- threefold vacancy beside Nb and La in HfO2 at Δμ(O) = −4 eV: VASP (PBEsol, Makov-Payne) depth of the first electron 1.78 eV, relaxation energy of the first electron 0.903 eV, optical depth of the first electron 2.68 eV, correlation energy U 0.453 eV, binding energy 1.08 eV
- fourfold-coordinated F adjacent to Ge and Mg in ZrO2 at Δμ(O) = −3 eV: HSE06 hybrid DFT depth of the first electron 1.19 eV, optical depth of the first electron 2.60 eV
- lone Sn in Y2O3 at Δμ(O) = −3 eV: VASP (PBEsol, Makov-Payne) depth of the first electron 1.04 eV, relaxation energy of the first electron 1.17 eV, correlation energy U -0.479 eV, binding energy 0.000 eV